Simulation summary

With r²SCAN, we obtain for Ca1 Mg2 P2 (#164) an effective mass of electrons of 0.43 m0.